formula; symmetry; system; functional; result; measured
Zn3Se2S; Cc; -; G0W0 with spin-orbit coupling; theoretical energy band gap 2.92 eV; -
SrGaH₅; Pnma, orthorhombic; -; r²SCAN; theoretical energy band gap 3.90 eV; -
Sn8Ge56Cl; P-42m; no spin; r²SCAN; "ρ_calc 5.30 g/cm^3; energy of cohesion 3.70 eV/atom; electronic density of states at the Fermi level N(E_F) 0.11 per eV per atom"; -
La4Zn2O; I4/mmm; -; r²SCAN; "shear modulus μ 22 GPa; modulus of elasticity 60 GPa"; -
orthorhombic BaGe₂; -; -; HSE06; "theoretical smallest direct gap 1.11 eV; theoretical band gap with SOC 0.99 eV"; band gap 1.0 eV (orthorhombic)
Y2ZrO5; C2/c; -; r²SCAN; incompressibility 139 GPa; -
Ta₃Nb₂B₆; Cmmm, orthorhombic; -; r²SCAN; heat of formation -0.85 eV/atom; -
Nb₃Mo₂Ru; Cmmm, orthorhombic; (021) face; r²SCAN; surface energy γ 2.98 J/m^2; -